Simulation summary

Cu2CoZr2F14 [C2/m]
functional: DFT (r2SCAN)
magnetic moment: 0.16 μB per atom

HfZrV2O8 [C222]
functional: DFT (PBEsol)
ΔH_f: -2.98 eV/atom

Ba2OsAlSe6 [Fm-3m]
functional: DFT-LDA
density of states within about 0.2 eV of the Fermi energy: 1.011 states/eV per atom

ScSb3Te6 [R3m]
functional: PBE+D3(BJ)
ΔH_f: -0.39 eV/atom

BaHfSb2 [I4/mmm]
functional: DFT (PBEsol)
ρ: 7.562 g/cc
mean NN distance: 3.116 Å
lattice constant a: 4.418 Å
c lattice constant: 25.17 Å
average Hf-site bond length (4 nearest neighbors): 2.906 Å

Ga2BC2 [I4/mmm]
functional: DFT (r2SCAN)
mean atomic volume: 10.9 Å^3/atom

monoclinic cesium dihydrogen phosphate [P2_1/m], (001) in-plane biaxial strain of +0.75%
functional: PET-MAD-S 1.6 (machine-learned potential)
strain energy per atom: 0.300 meV per atom
average in-plane stress (tensile positive): 0.435 GPa

PbSe [Pm-3m]
functional: rev-vdW-DF2
remark: doubtful
density of states within about 0.4 eV of the Fermi energy: 0.366 states/eV per atom

alpha-germanium nitride, (0001) plane strained biaxially by +2%, remaining dimensions unchanged
functional: DFT (r2SCAN)
m_e*: 0.23 m₀

orthorhombic cesium lead bromide, +1% axial strain in the [100] direction
functional: DFT (r2SCAN)
largest Pb–ligand distance in the first coordination shell: 3.237 Å
mean lateral strain ε_lat: -0.323 %

HoCr3Mn4O12 [Im-3]
functional: PBE+U
lattice constant a: 7.485 Å

GaAlSb2 [P-4m2], at 1 GPa
functional: DFT (PBE)
mean atomic volume: 29.5 Å^3/atom